SevenNet-0 (machine-learned potential) run on Ba2SrHf3O9 [#123] finished: lowest optical phonon at the zone centre (negative if imaginary) = 29.15 cm⁻¹
PET-OMat-S (machine-learned potential) run on YAg5Al2 [#139] finished: lowest optical phonon at the zone centre (negative if imaginary) = 14.44 cm⁻¹
PET-MAD-S 1.6+D3(BJ) (machine-learned potential) run on C14H30Cl2N4O8 [#1], at 1 GPa finished: lowest optical phonon at the zone centre (negative if imaginary) = 33.67 cm⁻¹
MACE-MPA-0 (machine-learned potential) run on Co3Al2 [#123] finished: lowest optical phonon at the zone centre (negative if imaginary) = 97.79 cm⁻¹
HSE06+D3(BJ) run on C4HClN2S2 [#14], at 1 GPa finished: lowest optical phonon at the zone centre (negative if imaginary) = 33.54 cm⁻¹
HSE06+D3(BJ) run on CH3Cl [#14], at 4 GPa finished: lowest optical phonon at the zone centre (negative if imaginary) = 63.35 cm⁻¹
PET-MAD-S 1.6+D3(BJ) (machine-learned potential) run on AgLi2PSe4 [#121] finished: lowest optical phonon at the zone centre (negative if imaginary) = 38.62 cm⁻¹
PET-OMat-S (machine-learned potential) run on Y2NiPdSi [#44] finished: lowest optical phonon at the zone centre (negative if imaginary) = 109.4 cm⁻¹
PBEsol run on SrPdCoAl5 [#44] finished: lowest optical phonon at the zone centre (negative if imaginary) = 90.40 cm⁻¹
EAM (force field) run on MgZrPd2 [#194] (remark: doubtful: it relaxed to a cell whose proportions differ from the given one's by over 8%) finished: lowest optical phonon at the zone centre (negative if imaginary) = 56.96 cm⁻¹
PET-OMat-S (machine-learned potential) run on TaCoSi [#216] finished: lowest optical phonon at the zone centre (negative if imaginary) = 254.3 cm⁻¹
HSE06 run on ScIrPdB2 [#119] finished: lowest optical phonon at the zone centre (negative if imaginary) = 125.3 cm⁻¹